Cs5K3S2Se2 (Cm), +2.4% uniaxial strain along [100]; r²SCAN; ε(0) 6.8
cubic NaAg3ZrTe4 (P-43m, #215); GGA-PBEsol; ε(0) 7.9
hexagonal NaCaLuH6 (P-6, #174), -1.5% biaxial strain in the (0001) plane, other dimensions held; r²SCAN; ε(0) 10.7
Rb2K3AgO2Te (Pmm2); r²SCAN; ε(0) 7.0